Calculated properties

Q: What does PBEsol give for Sr₂ZnNAs (P2₁/m)?
A: The mean distance from As to its 2 nearest neighbours is 2.444 Å.

Q: What does r2SCAN give for Ba₂Bi₅As (Cm)?
A: The mean distance from As to its 2 nearest neighbours is 2.774 Å and the mean distance from Bi to its 2 nearest neighbours is 2.968 Å.

Task: estimate the r2SCAN result for MgAsP (Pna2₁).
Answer: mean distance from As to its 2 nearest neighbours 2.313 Å

Task: estimate the r2SCAN result for Sr4As3PF4 (Cm).
Answer: mean distance from As to its 2 nearest neighbours 2.438 Å and mean distance from P to its 2 nearest neighbours 2.341 Å

Q: What does r2SCAN give for K4AuCuAsP (Cm)?
A: The mean distance from As to its 2 nearest neighbours is 2.427 Å and the mean distance from P to its 2 nearest neighbours is 2.310 Å.